Relaxed structures from a DFT study of the reaction N-GaMe2* + N → N-GaMe(CH2)* + NH (hydrogen abstraction by a radical; following N-H* + GaMe3 → N-GaMe2* + CH4; the grafted Ga is bonded to one N and one NH2 of the surface) on GaN(10-10), with one NH2 on each top Ga and one H on each top N

They can include metastable forms, forms that only their symmetry keeps from distorting, and reference structures, such as a clean host or a free molecule. Many lattices were held, and may come from another functional. Learned potentials proposed many of the starting structures, and made any amorphous part.

A slab (2 C, 49 Ga, 41 H and 61 N atoms, net moment 3 μB), relaxed in r2SCAN+rVV10 with the first 72 atoms held:
153
Lattice="10.8451 0 0 -4.9375 9.0948 0 0 0 30" pbc="T T F"
H 2.153 0.94 6
H 4.947 2.454 6.001
H 7.739 3.969 6
H -0.313 5.485 6.001
H 2.476 7.002 6
H 5.27 8.517 6.001
H 4.32 0.944 6.148
H 7.113 2.458 6.148
H -0.94 3.975 6.149
H 1.854 5.49 6.149
H 4.644 7.007 6.148
H -3.407 8.523 6.148
N 1.445 0.383 6.471
N 4.237 1.899 6.471
N 7.03 3.414 6.471
N -1.023 4.93 6.472
N 1.769 6.446 6.472
N 4.561 7.962 6.471
H 8.385 1.216 7.479
H 0.332 2.733 7.479
H 3.125 4.248 7.479
H 5.918 5.764 7.479
H -2.136 7.279 7.479
H 0.656 8.796 7.479
Ga 1.394 0.711 8.309
Ga 4.186 2.227 8.309
Ga 6.978 3.742 8.309
Ga -1.074 5.258 8.31
Ga 1.718 6.775 8.31
Ga 4.51 8.29 8.309
N 8.537 0.934 8.448
N 0.484 2.45 8.448
N 3.276 3.966 8.448
N 6.068 5.481 8.448
N -1.985 6.997 8.448
N 0.807 8.513 8.448
Ga 6.809 0.778 9.312
N 3.084 0.95 9.274
Ga -1.244 2.294 9.312
N 5.876 2.466 9.274
Ga 1.548 3.81 9.312
N 8.668 3.982 9.274
Ga 4.341 5.326 9.312
N 0.615 5.498 9.275
Ga -3.712 6.842 9.312
N 3.407 7.013 9.274
Ga -0.92 8.357 9.312
N 6.199 8.529 9.274
N 7.122 0.198 11.128
Ga 2.79 1.514 11.105
N -0.93 1.714 11.127
Ga 5.582 3.03 11.106
N 1.862 3.23 11.127
Ga 8.374 4.546 11.106
N 4.654 4.746 11.127
Ga 0.321 6.062 11.106
N -3.399 6.261 11.127
Ga 3.113 7.577 11.106
N -0.607 7.777 11.128
Ga 5.905 9.093 11.105
Ga 5.421 0.001 12.048
N 1.697 0.198 12.031
Ga 8.213 1.517 12.047
N 4.49 1.714 12.031
Ga 0.16 3.033 12.048
N 7.282 3.229 12.032
Ga 2.952 4.549 12.048
N -0.771 4.745 12.031
Ga 5.744 6.064 12.048
N 2.021 6.261 12.031
Ga -2.309 7.58 12.048
N 4.813 7.777 12.031
Ga 1.401 0.761 13.87
N 8.514 0.954 13.88
Ga 4.188 2.273 13.874
N 0.463 2.469 13.878
Ga 6.971 3.784 13.872
N 3.255 3.985 13.883
Ga -1.074 5.304 13.864
N 6.045 5.499 13.879
Ga 1.719 6.823 13.864
N -2.005 7.018 13.878
Ga 4.509 8.335 13.864
N 0.788 8.535 13.879
Ga 6.813 0.761 14.81
N 3.096 0.962 14.807
Ga 9.607 2.272 14.801
N 5.881 2.473 14.817
Ga 1.555 3.778 14.806
N 8.676 3.984 14.782
Ga 4.353 5.295 14.81
N 0.631 5.498 14.782
Ga 7.137 6.82 14.798
N 3.422 7.013 14.788
Ga -0.915 8.342 14.801
N -4.633 8.536 14.782
Ga -0.01 0.018 16.601
N 7.11 0.204 16.638
N -0.932 1.717 16.634
N 1.852 3.213 16.645
Ga 8.357 4.563 16.598
Ga 0.31 6.093 16.594
N 7.425 6.254 16.624
Ga 3.101 7.606 16.603
N -0.618 7.784 16.626
Ga 2.829 1.526 16.655
Ga 5.556 2.998 16.672
N 4.652 4.725 16.651
N 1.711 0.163 17.484
N 7.313 3.199 17.502
Ga 2.95 4.528 17.549
N -0.764 4.74 17.461
N 2.037 6.237 17.479
N 4.828 7.757 17.474
Ga 8.235 1.464 17.608
N 4.491 1.701 17.64
Ga 0.147 3.023 17.587
Ga 5.742 6.041 17.593
Ga -2.296 7.522 17.589
Ga 0.479 9.071 17.609
H 1.562 0.46 18.448
H -0.954 5.137 18.393
H 1.855 6.637 18.41
H 4.636 8.157 18.404
H 7.163 3.549 18.451
N 8.635 0.735 19.303
N -1.966 6.808 19.305
N 0.871 8.286 19.297
N 3.124 3.87 19.362
N 6.067 5.553 19.384
N 0.4 2.785 19.454
H 0.144 7.616 19.546
H 7.864 0.165 19.645
Ga 4.179 2.147 19.563
H 2.161 3.59 19.639
H -2.762 6.222 19.572
H 5.627 4.701 19.711
H 0.307 1.836 19.804
H 8.849 1.414 20.026
H -0.272 3.341 19.976
H 3.44 4.588 20.01
H -1.875 7.508 20.034
H 5.854 6.276 20.064
H 0.907 8.947 20.066
H 2.182 0.416 20.19
H 6.71 2.858 20.239
C 3.002 0.965 20.657
C 5.776 2.532 20.699
H 3.625 0.233 21.183
H 6.007 1.627 21.272
H 2.55 1.608 21.421
H 5.496 3.291 21.44
N 1.474 3.954 22.221

A slab (2 C, 49 Ga, 41 H and 61 N atoms, net moment 3 μB), relaxed in r2SCAN+rVV10 with the first 72 atoms held:
153
Lattice="10.8451 0 0 -4.9375 9.0948 0 0 0 30" pbc="T T F"
H 2.153 0.94 6
H 4.947 2.454 6.001
H 7.739 3.969 6
H -0.313 5.485 6.001
H 2.476 7.002 6
H 5.27 8.517 6.001
H 4.32 0.944 6.148
H 7.113 2.458 6.148
H -0.94 3.975 6.149
H 1.854 5.49 6.149
H 4.644 7.007 6.148
H -3.407 8.523 6.148
N 1.445 0.383 6.471
N 4.237 1.899 6.471
N 7.03 3.414 6.471
N -1.023 4.93 6.472
N 1.769 6.446 6.472
N 4.561 7.962 6.471
H 8.385 1.216 7.479
H 0.332 2.733 7.479
H 3.125 4.248 7.479
H 5.918 5.764 7.479
H -2.136 7.279 7.479
H 0.656 8.796 7.479
Ga 1.394 0.711 8.309
Ga 4.186 2.227 8.309
Ga 6.978 3.742 8.309
Ga -1.074 5.258 8.31
Ga 1.718 6.775 8.31
Ga 4.51 8.29 8.309
N 8.537 0.934 8.448
N 0.484 2.45 8.448
N 3.276 3.966 8.448
N 6.068 5.481 8.448
N -1.985 6.997 8.448
N 0.807 8.513 8.448
Ga 6.809 0.778 9.312
N 3.084 0.95 9.274
Ga -1.244 2.294 9.312
N 5.876 2.466 9.274
Ga 1.548 3.81 9.312
N 8.668 3.982 9.274
Ga 4.341 5.326 9.312
N 0.615 5.498 9.275
Ga -3.712 6.842 9.312
N 3.407 7.013 9.274
Ga -0.92 8.357 9.312
N 6.199 8.529 9.274
N 7.122 0.198 11.128
Ga 2.79 1.514 11.105
N -0.93 1.714 11.127
Ga 5.582 3.03 11.106
N 1.862 3.23 11.127
Ga 8.374 4.546 11.106
N 4.654 4.746 11.127
Ga 0.321 6.062 11.106
N -3.399 6.261 11.127
Ga 3.113 7.577 11.106
N -0.607 7.777 11.128
Ga 5.905 9.093 11.105
Ga 5.421 0.001 12.048
N 1.697 0.198 12.031
Ga 8.213 1.517 12.047
N 4.49 1.714 12.031
Ga 0.16 3.033 12.048
N 7.282 3.229 12.032
Ga 2.952 4.549 12.048
N -0.771 4.745 12.031
Ga 5.744 6.064 12.048
N 2.021 6.261 12.031
Ga -2.309 7.58 12.048
N 4.813 7.777 12.031
Ga 1.4 0.761 13.869
N 8.515 0.954 13.879
Ga 4.188 2.274 13.874
N 0.462 2.47 13.877
Ga 6.972 3.785 13.871
N 3.256 3.986 13.883
Ga -1.074 5.306 13.864
N 6.046 5.501 13.879
Ga 1.719 6.824 13.864
N -2.005 7.019 13.879
Ga 4.511 8.336 13.865
N 0.788 8.536 13.879
Ga 6.814 0.762 14.808
N 3.096 0.963 14.807
Ga 9.606 2.273 14.8
N 5.882 2.474 14.815
Ga 1.554 3.78 14.804
N 8.677 3.986 14.783
Ga 4.353 5.296 14.809
N 0.631 5.5 14.783
Ga 7.138 6.822 14.8
N 3.422 7.014 14.79
Ga -0.915 8.343 14.801
N -4.632 8.538 14.787
Ga -0.008 0.022 16.606
N 7.112 0.205 16.637
N 9.911 1.718 16.633
N 1.848 3.214 16.642
Ga 8.358 4.567 16.599
Ga 0.311 6.097 16.595
N 7.425 6.257 16.627
Ga 3.102 7.607 16.605
N -0.617 7.787 16.627
Ga 2.826 1.527 16.653
Ga 5.56 3.003 16.667
N 4.652 4.727 16.651
N 1.712 0.168 17.491
N 7.314 3.204 17.504
Ga 2.95 4.526 17.543
N -0.764 4.747 17.463
N 2.039 6.236 17.483
N 4.828 7.76 17.478
Ga 8.234 1.468 17.607
N 4.495 1.704 17.627
Ga 0.142 3.027 17.583
Ga 5.742 6.043 17.595
Ga -2.295 7.528 17.593
Ga 0.481 9.074 17.606
H -0.955 5.137 18.397
H 1.858 6.631 18.416
H 4.642 8.151 18.412
H 1.576 0.461 18.46
H 7.164 3.555 18.453
N 8.62 0.75 19.314
N -1.964 6.824 19.311
N 0.876 8.29 19.293
N 0.372 2.713 19.44
N 3.104 3.84 19.352
N 6.056 5.56 19.389
Ga 4.186 2.139 19.545
H 0.145 7.624 19.544
H 7.872 0.125 19.61
H 2.147 3.535 19.613
H -2.77 6.262 19.597
H 0.056 1.792 19.731
H 5.623 4.703 19.711
H -0.172 3.374 19.992
H 3.392 4.546 20.026
H -1.851 7.547 20.018
H 8.725 1.44 20.05
H 5.817 6.28 20.065
H 0.92 8.948 20.065
H 6.7 2.808 20.238
H 1.968 0.678 20.425
C 3.039 0.86 20.515
C 5.759 2.512 20.705
H 3.475 0.289 21.34
H 5.966 1.615 21.298
H 5.489 3.293 21.426
H 2.136 2.483 21.755
N 1.728 3.384 22.108

A slab (2 C, 49 Ga, 40 H and 60 N atoms, net moment 1 μB), relaxed in r2SCAN+rVV10 with the first 72 atoms held:
151
Lattice="10.8451 0 0 -4.9375 9.0948 0 0 0 30" pbc="T T F"
H 2.153 0.94 6
H 4.947 2.454 6.001
H 7.739 3.969 6
H -0.313 5.485 6.001
H 2.476 7.003 6
H 5.271 8.517 6.001
H 4.32 0.944 6.148
H 7.113 2.458 6.148
H -0.94 3.975 6.149
H 1.854 5.49 6.149
H 4.644 7.007 6.148
H -3.407 8.523 6.148
N 1.445 0.383 6.471
N 4.237 1.899 6.471
N 7.03 3.414 6.471
N -1.023 4.93 6.472
N 1.769 6.446 6.472
N 4.561 7.962 6.471
H 8.385 1.216 7.479
H 0.332 2.733 7.479
H 3.125 4.248 7.479
H 5.918 5.764 7.479
H -2.135 7.279 7.479
H 0.656 8.796 7.479
Ga 1.394 0.711 8.309
Ga 4.186 2.227 8.309
Ga 6.979 3.743 8.309
Ga -1.074 5.258 8.309
Ga 1.718 6.775 8.31
Ga 4.51 8.29 8.309
N 8.537 0.934 8.448
N 0.484 2.45 8.448
N 3.276 3.966 8.448
N 6.068 5.481 8.448
N -1.985 6.997 8.448
N 0.807 8.513 8.448
Ga 6.809 0.778 9.312
N 3.084 0.95 9.274
Ga -1.244 2.294 9.312
N 5.876 2.466 9.274
Ga 1.548 3.81 9.312
N 8.668 3.982 9.274
Ga 4.341 5.326 9.312
N 0.615 5.498 9.275
Ga -3.712 6.841 9.312
N 3.407 7.013 9.274
Ga -0.92 8.357 9.312
N 6.199 8.529 9.274
N 7.122 0.198 11.127
Ga 2.79 1.514 11.105
N -0.93 1.714 11.127
Ga 5.582 3.03 11.106
N 1.862 3.23 11.127
Ga 8.374 4.546 11.106
N 4.654 4.745 11.127
Ga 0.321 6.062 11.106
N -3.399 6.261 11.127
Ga 3.113 7.577 11.106
N -0.607 7.777 11.128
Ga 5.905 9.093 11.105
Ga 5.421 0.001 12.048
N 1.697 0.198 12.031
Ga 8.213 1.517 12.047
N 4.489 1.714 12.031
Ga 0.16 3.033 12.048
N 7.282 3.229 12.032
Ga 2.952 4.549 12.048
N -0.771 4.745 12.031
Ga 5.745 6.064 12.048
N 2.021 6.261 12.031
Ga -2.309 7.58 12.048
N 4.813 7.777 12.031
Ga 1.4 0.762 13.868
N 8.517 0.956 13.881
Ga 4.188 2.276 13.873
N 0.464 2.471 13.877
Ga 6.973 3.786 13.871
N 3.256 3.987 13.882
Ga -1.075 5.306 13.865
N 6.048 5.502 13.878
Ga 1.718 6.825 13.864
N -2.004 7.02 13.88
Ga 4.51 8.337 13.864
N 0.788 8.538 13.88
Ga 6.814 0.765 14.806
N 3.096 0.964 14.804
Ga -1.236 2.276 14.801
N 5.882 2.476 14.814
Ga 1.554 3.782 14.803
N 8.676 3.987 14.788
Ga 4.355 5.299 14.806
N 0.629 5.502 14.785
Ga 7.139 6.821 14.803
N 3.42 7.015 14.785
Ga -0.915 8.344 14.803
N -4.631 8.537 14.781
Ga -0.009 0.02 16.597
N 7.11 0.209 16.635
Ga 2.824 1.532 16.647
N -0.924 1.724 16.634
N 1.853 3.221 16.643
Ga 8.357 4.565 16.607
N 4.657 4.732 16.645
Ga 0.307 6.098 16.597
N 7.427 6.257 16.632
Ga 3.1 7.611 16.599
N -0.616 7.79 16.631
Ga 5.558 3.005 16.666
N 1.711 0.168 17.482
N 7.312 3.197 17.509
Ga 2.954 4.539 17.535
N -0.765 4.745 17.469
N 2.035 6.245 17.478
N 4.825 7.761 17.465
Ga 8.244 1.463 17.598
N 4.486 1.709 17.623
Ga 0.154 3.032 17.592
Ga 5.739 6.051 17.599
Ga -2.292 7.529 17.597
Ga 0.48 9.083 17.606
H 1.547 0.461 18.446
H -0.957 5.141 18.401
H 1.863 6.633 18.415
H 4.628 8.175 18.39
H 7.152 3.503 18.472
N 8.664 0.714 19.28
N -1.969 6.829 19.319
N 0.881 8.339 19.31
N 3.152 3.918 19.355
N 6.033 5.665 19.416
Ga 4.192 2.196 19.528
N 0.421 2.828 19.458
H -2.82 6.332 19.605
H 0.165 7.662 19.571
H 7.887 0.193 19.678
H 2.193 3.694 19.679
H 5.863 4.716 19.745
H 0.46 1.884 19.829
H 9.006 1.361 19.982
H -0.303 3.311 19.984
H 3.555 4.635 19.953
H -1.813 7.54 20.027
H 5.592 6.304 20.069
H 0.902 9.02 20.066
H 2.26 0.464 20.2
H 6.856 2.31 20.277
C 5.842 2.648 20.492
C 3.058 1.036 20.68
H 3.687 0.322 21.22
H 2.589 1.689 21.424
H 5.772 3.125 21.473

A slab (2 C, 49 Ga, 40 H and 60 N atoms, net moment 1 μB), relaxed in r2SCAN+rVV10 with the first 72 atoms held:
151
Lattice="10.8451 0 0 -4.9375 9.0948 0 0 0 30" pbc="T T F"
H 2.153 0.94 6
H 4.947 2.454 6.001
H 7.739 3.969 6
H -0.313 5.485 6.001
H 2.476 7.002 6
H 5.27 8.517 6.001
H 4.32 0.944 6.148
H 7.113 2.458 6.148
H -0.94 3.975 6.149
H 1.854 5.49 6.149
H 4.644 7.007 6.148
H -3.407 8.523 6.148
N 1.445 0.383 6.471
N 4.237 1.899 6.471
N 7.03 3.414 6.471
N -1.023 4.93 6.472
N 1.769 6.446 6.472
N 4.561 7.962 6.471
H 8.385 1.216 7.479
H 0.332 2.733 7.479
H 3.125 4.248 7.479
H 5.918 5.764 7.479
H -2.136 7.279 7.479
H 0.656 8.796 7.479
Ga 1.394 0.711 8.309
Ga 4.186 2.227 8.309
Ga 6.978 3.742 8.309
Ga -1.074 5.258 8.31
Ga 1.718 6.775 8.31
Ga 4.51 8.29 8.309
N 8.537 0.934 8.448
N 0.484 2.45 8.448
N 3.276 3.966 8.448
N 6.068 5.481 8.448
N -1.985 6.997 8.448
N 0.807 8.513 8.448
Ga 6.809 0.778 9.312
N 3.084 0.95 9.274
Ga -1.244 2.294 9.312
N 5.876 2.466 9.274
Ga 1.548 3.81 9.312
N 8.668 3.982 9.274
Ga 4.341 5.326 9.312
N 0.615 5.498 9.275
Ga -3.712 6.842 9.312
N 3.407 7.013 9.274
Ga -0.92 8.357 9.312
N 6.199 8.529 9.274
N 7.122 0.198 11.128
Ga 2.79 1.514 11.105
N -0.93 1.714 11.127
Ga 5.582 3.03 11.106
N 1.862 3.23 11.127
Ga 8.374 4.546 11.106
N 4.654 4.746 11.127
Ga 0.321 6.062 11.106
N -3.399 6.261 11.127
Ga 3.113 7.577 11.106
N -0.607 7.777 11.128
Ga 5.905 9.093 11.105
Ga 5.421 0.001 12.048
N 1.697 0.198 12.031
Ga 8.213 1.517 12.047
N 4.49 1.714 12.031
Ga 0.16 3.033 12.048
N 7.282 3.229 12.032
Ga 2.952 4.549 12.048
N -0.771 4.745 12.031
Ga 5.744 6.064 12.048
N 2.021 6.261 12.031
Ga -2.309 7.58 12.048
N 4.813 7.777 12.031
Ga 1.4 0.761 13.87
N 8.514 0.953 13.879
Ga 4.187 2.273 13.874
N 0.463 2.469 13.877
Ga 6.971 3.785 13.87
N 3.255 3.985 13.883
Ga -1.073 5.306 13.863
N 6.045 5.5 13.879
Ga 1.719 6.824 13.864
N -2.005 7.019 13.878
Ga 4.511 8.336 13.866
N 0.788 8.536 13.879
Ga 6.813 0.761 14.808
N 3.095 0.963 14.809
Ga 9.607 2.272 14.799
N 5.882 2.474 14.814
Ga 1.555 3.778 14.804
N 8.677 3.984 14.78
Ga 4.352 5.296 14.809
N 0.632 5.5 14.781
Ga 7.136 6.823 14.798
N 3.422 7.014 14.789
Ga -0.916 8.344 14.801
N -4.632 8.539 14.789
Ga -0.005 0.022 16.611
N 7.11 0.204 16.637
N -0.934 1.718 16.632
N 1.848 3.212 16.643
Ga 8.356 4.567 16.593
Ga 0.312 6.099 16.592
N 7.422 6.255 16.623
Ga 3.102 7.606 16.604
N -0.617 7.786 16.626
Ga 2.826 1.525 16.658
Ga 5.558 3.002 16.665
N 4.649 4.726 16.652
N 1.714 0.164 17.499
N 7.314 3.203 17.5
Ga 2.946 4.524 17.546
N -0.767 4.75 17.456
N 2.038 6.236 17.483
N 4.827 7.759 17.478
Ga 8.234 1.467 17.604
N 4.496 1.706 17.627
Ga 0.139 3.031 17.58
Ga 5.74 6.042 17.592
Ga -2.295 7.523 17.589
Ga 0.479 9.075 17.606
H 7.164 3.558 18.447
H -0.955 5.138 18.391
H 1.852 6.633 18.415
H 4.639 8.152 18.41
H 1.595 0.445 18.476
N 8.618 0.743 19.307
N -1.977 6.815 19.31
N 0.859 8.284 19.295
N 0.364 2.769 19.445
N 3.105 3.848 19.359
N 6.057 5.548 19.384
Ga 4.182 2.144 19.547
H 0.113 7.63 19.536
H 7.856 0.142 19.618
H 2.146 3.552 19.632
H -2.774 6.225 19.566
H 5.607 4.698 19.703
H 0.141 1.827 19.752
H 8.762 1.432 20.039
H -0.263 3.381 19.962
H 3.413 4.559 20.017
H -1.928 7.542 20.019
H 5.839 6.27 20.064
H 0.9 8.944 20.065
H 6.706 2.815 20.207
C 3.02 0.893 20.512
H 1.962 1.038 20.729
C 5.776 2.51 20.688
H 3.469 0.116 21.133
H 5.996 1.606 21.266
H 5.514 3.28 21.422
